formula; case; method; result
zinc blende TeZn; P(Zn); DD-RSH-CAM; "nearest-neighbor P-Te distance (charge state +1) 2.59 Å; P off-site displacement, q = +1 0.17 Å; nearest-neighbor P-Te distance (charge state 0) 2.57 Å; P off-site displacement, q = 0 0.85 Å; nearest-neighbor P-Te distance (charge state -1) 2.56 Å; P off-site displacement, q = -1 1.15 Å"
2H-MoTe2; P(Mo); r2SCAN+rVV10; "nearest-neighbor P-Te distance (charge state 0) 2.62 Å; P off-site displacement, q = 0 1.05 Å; nearest-neighbor P-Te distance (charge state -1) 2.61 Å; P off-site displacement, q = -1 1.02 Å"